Calculated properties

| crystal | case | method | remark | result |
|---|---|---|---|---|
| amorphous HfO2 with 6.7×10¹⁴ OH/cm² | (cyclopentadienyl)tris(dimethylamido)hafnium adsorbed on a full inhibitor layer of isopropanol (bound by iPrOH + OH* → C3H7O* + H2O; 5.0 per nm²), supercell area of 1.19 nm² | transition-state theory on rev-vdW-DF2//r2SCAN+rVV10 | not checked against measurements; one patch of a glass that a learned potential made; with estimated vibrations | log10 of the rate coefficient for molecular desorption in s⁻¹ at 150 °C 12.2 |
| gas-phase reaction e + TaFCl → TaCl + F⁺ + 2e | - | B2GP-PLYP-D3(BJ)//ωB97X-D3(BJ) | not checked against measurements; includes a large, rough spin-orbit shift; a ground state's spin is unsure; spin-contaminated | thermochemical threshold at 0 K 24.04 eV |
| gaseous OsBr | name: osmium monobromide | r2SCAN-D4//ωB97X-D3(BJ) | - | spin-state splitting E_sextet − E_quartet (no ZPE) 0.17 eV |
| cuprite (Cu2O) | Cl-vacancy pair (ClO–VO), charge -1, atom: Cu with 1 Cl at 2.15 Å and 5 Cu at 2.34 to 2.65 Å, part of the defect | PBEsol ΔSCF on r2SCAN geometries | such values missed their lab check, which had only other elements | Cu 2p core-level shift (CLS) referenced to the ideal bulk crystal -0.33 eV |
| amorphous MoO3 with an OH density of 4.1 nm⁻², as a model of native Mo oxide | reaction OH* + H2 → H* + H2O, supercell area of 1.46 nm² | rev-vdW-DF2//r2SCAN+rVV10 | not checked against measurements; one patch of a glass that a learned potential made; other bonds change too | reaction energy from the separated reactants to the separated products 1.89 eV; energy of desorption of the volatile product 0.82 eV |
| Lu,Nb co-doped antipolar orthorhombic Pbca HfO2 with 6.25% Lu and 6.25% Nb on the cation sites | stress-free, Hf28Lu2Nb2O64 SQS supercell, one configuration | HSE06 on r2SCAN+rVV10 geometries | not checked against measurements | calculated E_gap (counting any defect levels) 4.72 eV |
| polar orthorhombic (Pca21) ZrO2 with Fe on 6.25% of the cation sites and compensating vacancies on 1.56% of the O sites | stress-free, one quasi-random Zr30Fe2O63 cell | HSE06 on r2SCAN+rVV10 geometries | not checked against measurements | calculated E_gap (counting any defect levels) 3.99 eV |
| wurtzite-type AlN with boron substituted on 8.33% of the cation sites | film orientation (0001), +1% biaxial strain, Al44B4N48 simulation cell, one quasi-random structure | r2SCAN+rVV10 | this method missed its lab check | high-frequency relative permittivity ε_∞ perpendicular to c 4.30; high-frequency dielectric constant parallel to the c axis 4.46 |